Computed values

We ran a collision-limit estimate on PBE0-D3(BJ) on the gas-phase reaction Si(NMe2)3(acac) → Si(NMe2)3 + acac (acac: acetylacetonato) (remark: not checked against measurements) and found that its maximum possible log10 k∞ at 200 °C, k∞ in s⁻¹ is -23.5, its maximum possible log10 k∞ at 300 °C, k∞ in s⁻¹ is -15.7 and its maximum possible log10 k∞ at 400 °C, k∞ in s⁻¹ is -10.2. We ran a collision-limit estimate on ωB97M-V//PBE0-D3(BJ) on the gas-phase reaction Pd(allyl)2 → Pd(allyl) + allyl (remark: not checked against measurements; unsure, as CCSD(T) disagrees) and found that its maximum possible log10 k∞ at 200 °C, k∞ in s⁻¹ is -10.7, its maximum possible log10 k∞ at 300 °C, k∞ in s⁻¹ is -5.3 and its maximum possible log10 k∞ at 400 °C, k∞ in s⁻¹ is -1.5. When the gas-phase reaction SnEt → Sn + Et is calculated with a collision-limit estimate on PBE0-D3(BJ) (remark: not checked against measurements; spin-orbit coupling is treated only roughly), the maximum possible log10 k∞ at 200 °C, k∞ in s⁻¹ is -2.9, the maximum possible log10 k∞ at 300 °C, k∞ in s⁻¹ is 0.3 and the maximum possible log10 k∞ at 400 °C, k∞ in s⁻¹ is 2.6. When the gas-phase reaction Bi(tBu)Cl2 → BiCl2 + tBu is calculated with a collision-limit estimate on ωB97M(2)//PBE0-D3(BJ) (remark: not checked against measurements), the maximum possible log10 k∞ at 200 °C, k∞ in s⁻¹ is -1.9, the maximum possible log10 k∞ at 300 °C, k∞ in s⁻¹ is 1.9 and the maximum possible log10 k∞ at 400 °C, k∞ in s⁻¹ is 4.5. We ran a collision-limit estimate on PBE0-D3(BJ) on the gas-phase reaction TiCl2(OiPr)2 → TiCl(OiPr)2 + Cl (remark: not checked against measurements) and found that its maximum possible log10 k∞ at 200 °C, k∞ in s⁻¹ is -27.1, its maximum possible log10 k∞ at 300 °C, k∞ in s⁻¹ is -19.3 and its maximum possible log10 k∞ at 400 °C, k∞ in s⁻¹ is -13.9. When the gas-phase reaction ScCp2(NMe2) → ScCp2 + NMe2 is calculated with a collision-limit estimate on ωB97M(2)//PBE0-D3(BJ) (remark: not checked against measurements), the maximum possible log10 k∞ at 200 °C, k∞ in s⁻¹ is -15.7, the maximum possible log10 k∞ at 300 °C, k∞ in s⁻¹ is -9.4 and the maximum possible log10 k∞ at 400 °C, k∞ in s⁻¹ is -5.0. When the gas-phase reaction SnCl3(NEtMe) → SnCl2(NEtMe) + Cl is calculated with a collision-limit estimate on ωB97M(2)//PBE0-D3(BJ) (remark: not checked against measurements), the maximum possible log10 k∞ at 200 °C, k∞ in s⁻¹ is -18.9, the maximum possible log10 k∞ at 300 °C, k∞ in s⁻¹ is -12.5 and the maximum possible log10 k∞ at 400 °C, k∞ in s⁻¹ is -8.1. We ran a collision-limit estimate on r²SCAN-D4//PBE0-D3(BJ) on the gas-phase reaction CoCp(CO)(N2) → CoCp(N2) + CO (remark: not checked against measurements; a ground state's spin is unsure) and found that its maximum possible log10 k∞ at 200 °C, k∞ in s⁻¹ is -0.3, its maximum possible log10 k∞ at 300 °C, k∞ in s⁻¹ is 3.0 and its maximum possible log10 k∞ at 400 °C, k∞ in s⁻¹ is 5.3. We ran a collision-limit estimate on ωB97M-V//PBE0-D3(BJ) on the gas-phase reaction SbMe2(OSiMe3) → SbMe2 + OSiMe3 (remark: not checked against measurements) and found that its maximum possible log10 k∞ at 200 °C, k∞ in s⁻¹ is -20.7, its maximum possible log10 k∞ at 300 °C, k∞ in s⁻¹ is -13.7 and its maximum possible log10 k∞ at 400 °C, k∞ in s⁻¹ is -8.8. We ran a collision-limit estimate on r²SCAN-D4//PBE0-D3(BJ) on the gas-phase reaction Pb(NMe2)3 → Pb(NMe2)2 + NMe2 (remark: not checked against measurements) and found that its maximum possible log10 k∞ at 200 °C, k∞ in s⁻¹ is 10.9 and its maximum possible log10 k∞ at 300 °C, k∞ in s⁻¹ is 12.3. We ran a collision-limit estimate on r²SCAN-D4//PBE0-D3(BJ) on the gas-phase reaction WCl6 → WCl5 + Cl (remark: not checked against measurements; spin-orbit coupling is treated only roughly) and found that its maximum possible log10 k∞ at 200 °C, k∞ in s⁻¹ is -8.6, its maximum possible log10 k∞ at 300 °C, k∞ in s⁻¹ is -4.0 and its maximum possible log10 k∞ at 400 °C, k∞ in s⁻¹ is -0.8. We ran a collision-limit estimate on PBE0-D3(BJ) on the gas-phase reaction Co(MeCp)(CO)2 → Co(MeCp)(CO) + CO (remark: not checked against measurements) and found that its maximum possible log10 k∞ at 200 °C, k∞ in s⁻¹ is 3.5, its maximum possible log10 k∞ at 300 °C, k∞ in s⁻¹ is 6.1 and its maximum possible log10 k∞ at 400 °C, k∞ in s⁻¹ is 8.0. We ran a collision-limit estimate on ωB97M-V//PBE0-D3(BJ) on the gas-phase reaction [Lu(NEt2)3]2 → 2 Lu(NEt2)3 (remark: not checked against measurements) and found that its maximum possible log10 k∞ at 200 °C, k∞ in s⁻¹ is -5.8, its maximum possible log10 k∞ at 300 °C, k∞ in s⁻¹ is -1.0 and its maximum possible log10 k∞ at 400 °C, k∞ in s⁻¹ is 2.4. We ran a collision-limit estimate on ωB97M(2)//PBE0-D3(BJ) on the gas-phase reaction Ni(CO)3(NH3) → Ni(CO)3 + NH3 (remark: not checked against measurements) and found that its maximum possible log10 k∞ at 200 °C, k∞ in s⁻¹ is 5.9, its maximum possible log10 k∞ at 300 °C, k∞ in s⁻¹ is 7.8 and its maximum possible log10 k∞ at 400 °C, k∞ in s⁻¹ is 9.2. We ran a collision-limit estimate on PBE0-D3(BJ) on the gas-phase reaction Pt(tfac)2 → Pt(tfac) + tfac (tfac: trifluoroacetylacetonato) (remark: not checked against measurements) and found that its maximum possible log10 k∞ at 200 °C, k∞ in s⁻¹ is -28.8, its maximum possible log10 k∞ at 300 °C, k∞ in s⁻¹ is -19.8 and its maximum possible log10 k∞ at 400 °C, k∞ in s⁻¹ is -13.5. We ran a collision-limit estimate on r²SCAN-D4//PBE0-D3(BJ) on the gas-phase reaction MoCl4(PMe3)2 → MoCl3(PMe3)2 + Cl (remark: not checked against measurements) and found that its maximum possible log10 k∞ at 200 °C, k∞ in s⁻¹ is -19.3, its maximum possible log10 k∞ at 300 °C, k∞ in s⁻¹ is -13.0 and its maximum possible log10 k∞ at 400 °C, k∞ in s⁻¹ is -8.6.